DFT results

According to DFT (r2SCAN), NaV4Mn3O12 (P-1) has a maximum local spin moment of 4.270 μB.

At the DFT (LDA) level, Ge2SbAlTe5 (P3m1) (under 1 GPa) shows a cell volume per atom of 26 Å^3/atom.